Simulation summary

## GaF3(01-12) with one added GaF3 unit, reaction Ga(HCOO)2* + F* + HCOOH(g) → Ga(HCOO)3* + HF(g) at the added Ga atom (originally bonded to 6 F), 2.01 nm² cell
RPBE//r2SCAN+rVV10 results
remark: not checked against measurements; a state is an ion pair, not a neutral adsorbed molecule; a state may be metastable
ΔE_rxn for the ligand-uptake step: 0.36 eV

## fluorinated rutile SnO2(110), with 9.3 F per nm², reaction Sn* + F* + Hacnac(g) → Sn(acnac)* + HF(g) (acnac = 4-iminopent-2-en-2-olate) at a top Sn atom (originally bonded to 5 O and 1 F), 1.29 nm² cell
r2SCAN+rVV10 results
remark: not checked against measurements; a state may be metastable; sensitive to the slab's thickness
ΔE_rxn for the ligand-uptake step: 0.01 eV

## amorphous-state HfOF2, reaction Hf(NMe2)2* + F* + HNMe2(g) → Hf(NMe2)3* + HF(g) at a top Hf atom (originally bonded to 6 F), 1.39 nm² supercell
ωB97M-V//r2SCAN+rVV10 results
remark: not checked against measurements; one site of one small amorphous model
ΔE_rxn for the ligand-uptake step: 1.16 eV

## SnF4(001) surface, reaction Sn(NMe2)3* + F* + Ga(NMe2)3(g) → Sn(NMe2)4* + GaF(NMe2)2(g) at a top Sn atom (originally bonded to 6 F), 1.65 nm² supercell
r2SCAN+rVV10 results
remark: not checked against measurements; a state may be metastable
ΔE_rxn for the ligand-uptake step: 0.08 eV

## HfF4(-111), reaction HfCl* + F* + SiCl4(g) → HfCl2* + SiFCl3(g) at a top Hf atom (originally bonded to 6 F), 1.78 nm² cell
RPBE//r2SCAN+rVV10 results
remark: not checked against measurements
ΔE_rxn for the ligand-uptake step: -0.13 eV

## fluorinated monoclinic HfO2(-111), with 18.3 F per nm², reaction Hf* + F* + CF3COOH(g) → Hf(CF3COO)* + HF(g) at a top Hf atom (originally bonded to 6 F; already out on the surface, 6.3 Å from its lattice site), in a rebuilt form of the surface, 1.31 nm² cell
HSE06-D3(BJ)//r2SCAN+rVV10 results
remark: not checked against measurements; the surface has many rebuilt forms, and lower ones may exist; the surface is metastable, as it has a lower form
ΔE_rxn for the ligand-uptake step: -0.29 eV

## fluorinated Y2O3(111) surface of the bixbyite phase at a F coverage of 3.1 nm⁻², reaction YH2* + F* + H2(g) → YH3* + HF(g) at a top Y atom (originally bonded to 3 O and 3 F), 1.94 nm² supercell
ωB97M-V//r2SCAN+rVV10 results
remark: not checked against measurements
ΔE_rxn for the ligand-uptake step: 2.38 eV

## (100) surface of β-ZrF4 with one ZrF4 unit added, reaction Zr(THF)* + THF(g) → Zr(THF)2* at the added Zr atom (originally bonded to 6 F), 1.54 nm² supercell
HSE06-D3(BJ)//r2SCAN+rVV10 results
remark: not checked against measurements; a state may be metastable
ΔE_rxn for the ligand-uptake step: -1.29 eV

## chlorinated monoclinic HfO2(-111), with 9.2 Cl per nm², reaction Hf(OH)2* + Cl* + H2O(g) → Hf(OH)3* + HCl(g) at a top Hf atom (originally bonded to 4 O and 3 Cl), 1.31 nm² cell
RPBE//r2SCAN+rVV10 results
remark: not checked against measurements; a state may be metastable; includes the strain of a crowded layer; may include a rearrangement of the surface
ΔE_rxn for the ligand-uptake step: 0.10 eV

## ZnF2(110) surface, reaction Zn* + PEt3(g) → Zn(PEt3)* at a top Zn atom (originally bonded to 5 F), 1.65 nm² supercell
rev-vdW-DF2//r2SCAN+rVV10 results
remark: not checked against measurements
ΔE_rxn for the ligand-uptake step: -1.93 eV

## FeCl2(10-14) surface, reaction Fe(py)* + pyridine(g) → Fe(py)2* (py = pyridine) at a top Fe atom (originally bonded to 5 Cl), 1.50 nm² supercell
r2SCAN+rVV10 results
remark: not checked against measurements
ΔE_rxn for the ligand-uptake step: -0.56 eV

## CoCl2(10-14) surface, reaction Co(OH)* + Cl* + H2O(g) → Co(OH)2* + HCl(g) at a top Co atom (originally bonded to 5 Cl), 1.49 nm² supercell
RPBE//r2SCAN+rVV10 results
remark: not checked against measurements; a structure isn't fully relaxed
ΔE_rxn for the ligand-uptake step: 0.39 eV

## LaF3(0001), reaction La(dmae)2* + F* + Hdmae(g) → La(dmae)3* + HF(g) (dmae = 2-dimethylaminoethoxide) at a top La atom (originally bonded to 9 F), 1.33 nm² cell
rev-vdW-DF2//r2SCAN+rVV10 results
remark: not checked against measurements; a state may be metastable; crowded by its periodic images
ΔE_rxn for the ligand-uptake step: 0.38 eV

## α-AlF3(01-12) at its sixfold site, reaction Al* + F* + H2(g) → AlH* + HF(g) at a top Al atom (originally bonded to 6 F), 1.92 nm² cell
r2SCAN+rVV10 results
remark: not checked against measurements
ΔE_rxn for the ligand-uptake step: 1.97 eV

## ScF3(100) at its fivefold site, reaction ScI* + F* + SiI4(g) → ScI2* + SiFI3(g) at a top Sc atom (originally bonded to 5 F), 1.62 nm² supercell
rev-vdW-DF2//r2SCAN+rVV10 results
remark: not checked against measurements; a state may be metastable; includes a rearrangement of the surface
ΔE_rxn for the ligand-uptake step: -0.16 eV

## fluorine-passivated α-Al2O3(0001) with 15.3 fluorine atoms per nm², reaction Al(OiPr)* + F* + iPrOH(g) → Al(OiPr)2* + HF(g) at a top Al atom (originally bonded to 3 O and 3 F), 1.37 nm² supercell
RPBE//r2SCAN+rVV10 results
remark: not checked against measurements; a state may be metastable
ΔE_rxn for the ligand-uptake step: 1.82 eV

## Ni(111) + adatom, reaction Ni(HCOO)* + HCOOH(g) → Ni(HCOO)2* + 0.5 H2(g) at the added Ni atom (originally bonded to 3 Ni), 1.30 nm² supercell
r2SCAN+rVV10 results
remark: not checked against measurements; a state may be metastable
ΔE_rxn for the ligand-uptake step: -1.35 eV

## YF3(010) with one added YF3 unit, reaction Y(hfac)* + F* + Hhfac(g) → Y(hfac)2* + HF(g) at the added Y atom (originally bonded to 6 F), 1.66 nm² cell
r2SCAN+rVV10 results
remark: not checked against measurements
ΔE_rxn for the ligand-uptake step: -0.24 eV

## δ-ZnCl2 (100) slab, reaction Zn* + Cl* + Htfac(g) → Zn(tfac)* + HCl(g) (tfac = trifluoroacetylacetonate) at a top Zn atom (originally bonded to 4 Cl), 1.82 nm² supercell
HSE06-D3(BJ)//r2SCAN+rVV10 results
remark: not checked against measurements
ΔE_rxn for the ligand-uptake step: 0.56 eV

## CdF2(111) surface, reaction Cd* + TMEDA(g) → Cd(TMEDA)* (TMEDA = tetramethylethylenediamine) at a top Cd atom (originally bonded to 7 F), 1.50 nm² supercell
RPBE//r2SCAN+rVV10 results
remark: not checked against measurements
ΔE_rxn for the ligand-uptake step: 0.39 eV

## clean CoO(100) surface, reaction CoCl2* + NH3(g) → CoCl2(NH3)* at a top Co atom (originally bonded to 5 O), 1.42 nm² supercell
HSE06-D3(BJ)//r2SCAN+rVV10 results
remark: not checked against measurements
ΔE_rxn for the ligand-uptake step: -0.77 eV

## bare anatase TiO2(101), reaction Ti(acnac)2* + Hacnac(g) → Ti(acnac)3* + H* (on O) (acnac = 4-iminopent-2-en-2-olate) at a top Ti atom (originally bonded to 5 O), 1.55 nm² cell
HSE06-D3(BJ)//r2SCAN+rVV10 results
remark: not checked against measurements; a state may be metastable; crowded by its periodic images
ΔE_rxn for the ligand-uptake step: -0.80 eV

## LaCl3(10-10) surface, reaction La* + Cl* + HCOOH(g) → La(HCOO)* + HCl(g) at a top La atom (originally bonded to 8 Cl), 1.96 nm² supercell
RPBE//r2SCAN+rVV10 results
remark: not checked against measurements
ΔE_rxn for the ligand-uptake step: -0.16 eV

## SrF2(111), reaction Sr* + F* + HCOOH(g) → Sr(HCOO)* + HF(g) at a top Sr atom (originally bonded to 7 F), 1.29 nm² cell
ωB97M-V//r2SCAN+rVV10 results
remark: not checked against measurements
ΔE_rxn for the ligand-uptake step: 0.16 eV

## fluorinated In2O3(111) surface of the bixbyite phase at a F coverage of 3.4 nm⁻², reaction In(CH3COO)2* + F* + CH3COOH(g) → In(CH3COO)3* + HF(g) at a top In atom (originally bonded to 3 O and 3 F), 1.78 nm² supercell
HSE06-D3(BJ)//r2SCAN+rVV10 results
remark: not checked against measurements; a state may be metastable
ΔE_rxn for the ligand-uptake step: -0.19 eV

## CaF2(111) surface, reaction Ca* + F* + H(Me2amd)(g) → Ca(Me2amd)* + HF(g) (Me2amd = N,N'-dimethylacetamidinate) at a top Ca atom (originally bonded to 7 F), 1.52 nm² supercell
ωB97M-V//r2SCAN+rVV10 results
remark: not checked against measurements
ΔE_rxn for the ligand-uptake step: 1.32 eV

## W(110) + adatom, reaction W(CO)4* + CO(g) → W(CO)5* at the added W atom (originally bonded to 4 W), 1.77 nm² supercell
r2SCAN+rVV10 results
remark: not checked against measurements; a state may be metastable
ΔE_rxn for the ligand-uptake step: -1.45 eV

## β-PbF2(111), reaction PbCl* + F* + SiCl4(g) → PbCl2* + SiFCl3(g) at a top Pb atom (originally bonded to 7 F), 1.35 nm² cell
RPBE//r2SCAN+rVV10 results
remark: not checked against measurements; may include a rearrangement of the surface
ΔE_rxn for the ligand-uptake step: -0.72 eV

## NiCl2(10-14) surface, reaction Ni* + Cl* + Hacnac(g) → Ni(acnac)* + HCl(g) (acnac = 4-iminopent-2-en-2-olate) at a top Ni atom (originally bonded to 5 Cl), 1.44 nm² supercell
r2SCAN+rVV10 results
remark: not checked against measurements
ΔE_rxn for the ligand-uptake step: 0.00 eV

## α-PdCl2(110), reaction Pd(CH3CN)* + CH3CN(g) → Pd(CH3CN)2* at a top Pd atom (originally bonded to 4 Cl), 1.55 nm² supercell
RPBE//r2SCAN+rVV10 results
remark: not checked against measurements; a state may be metastable
ΔE_rxn for the ligand-uptake step: 0.21 eV

## amorphous HfF4, reaction Hf(NMe2)3* + F* + Ga(NMe2)3(g) → Hf(NMe2)4* + GaF(NMe2)2(g) at a top Hf atom (originally bonded to 6 F), 1.39 nm² cell
rev-vdW-DF2//r2SCAN+rVV10 results
remark: not checked against measurements; a state may be metastable; one site of one small amorphous model
ΔE_rxn for the ligand-uptake step: 0.99 eV

## CuCl2(001) surface, reaction Cu(SMe2)* + SMe2(g) → Cu(SMe2)2* at a top Cu atom (originally bonded to 4 Cl), 1.67 nm² supercell
RPBE//r2SCAN+rVV10 results
remark: not checked against measurements; a lower magnetic state may exist; a state may be metastable; its electronic state is in doubt
ΔE_rxn for the ligand-uptake step: 0.07 eV